HfO2 [Pca21], Ti on Hf's site next to Zr on Hf's site, charge -1, spin 1/2, about C1 symmetry, nucleus: O with 2 Hf at 2.02 to 2.10 Å and 1 Ti at 2.10 Å, 2.1 Å from the atom with the most spin
functional: HSE
remark: the electron may be partly the host's own
smallest-magnitude principal value of the ¹⁷O hyperfine tensor: 0.23 MHz
¹⁷O HFC principal value Aii (second largest in magnitude): 4.06 MHz
largest-magnitude principal value of the ¹⁷O hyperfine tensor: 4.81 MHz
core-polarization contribution to the ¹⁷O isotropic hyperfine coupling constant: -0.37 MHz